Nb10Ga6C (P-31m) / DFT-HSE06 / density of states within about 0.4 eV of the Fermi level 0.431 states/eV per atom